First-principles data

Formula, Space group, Case, Method, Result
ScRuRh2B, P4/mmm, "neutral vacant Ru site (VRu), 30-atom simulation cell", r2SCAN+rVV10, density of states within about 0.4 eV of the Fermi level 0.604 states/eV per atom
In2Al3P2As3, Imm2, "(100) surface, 4.1 Å film", HSE06, calculated band gap 2.29 eV
Co3Cu2, Cm, "neutral N interstitial, 30-atom cell", r²SCAN, density of states within about 0.4 eV of the Fermi level 0.739 states/eV per atom; spin polarisation near the Fermi level -59.31 %; largest spin moment on one atom 1.970 μB
PtSe(101), P42/m, 9.6-Å-thick slab, LDA, ionization energy 5.61 eV
ordered La2Br2.5Cl0.5, C2/m, -, PBEsol, calculated band gap 0.00 eV
ordered ScTe0.5Se0.5(10-10), R-3m, 11.4-Å-thick slab, r²SCAN, work function 3.73 eV
BaTlAs, P3m1, "Cd on the Tl site (CdTl), substitution level 1/9", SevenNet-l3i5 (machine-learned potential), substitution energy -0.16 eV
SrThCl6(10-10), R-3, 9.8-Å-thick slab, HSE06, calculated band gap 4.27 eV